According to MACE-MPA-0 (machine-learned potential), thortveitite-type In2Ge2O7 in C2/m (-3.6% biaxial strain in the (100) plane, other dimensions held) has a strain energy per atom of 31.79 meV per atom and a mean in-plane stress (negative in compression) of -11.28 GPa. According to LAK, CaZrO3 in R-3c (on the lattice of SrZrO3) has a calculated lowest direct bandgap of 4.361 eV. According to hybrid DFT (HSE06), Cd3Hg3SSe5 in Cm has a calculated E_gap of 0.65 eV. At the LAK level, InPbSb in R3m shows a calculated E_gap of 0.00 eV.